According to r²SCAN+U, calcite-type cobalt carbonate (600 K) has a frequency below which heat is carried in 100 nm grains (50%) of 122 cm-1 and a frequency below which heat is carried in 100 nm grains (90%) of 267 cm-1. At the r2SCAN level, cubic Cd2Sb2O7 (cadmium pyroantimonate) (space group Fd-3m, no. 227) (600 K) shows a frequency below which heat is carried in 100 nm grains (50%) of 76 cm-1 and a frequency below which heat is carried in 100 nm grains (90%) of 371 cm-1. According to r2SCAN, rhombohedral F12Hf3K2O (space group R-3m, no. 166) (300 K) has a frequency below which heat is carried in 100 nm grains (50%) of 55 cm-1 and a frequency below which heat is carried in 100 nm grains (90%) of 162 cm-1. At the r²SCAN+U level, trigonal As2CoO6 (space group P-31m, no. 162) (300 K) shows a frequency below which heat is carried in 100 nm grains (50%) of 128 cm-1 and a frequency below which heat is carried in 100 nm grains (90%) of 379 cm-1.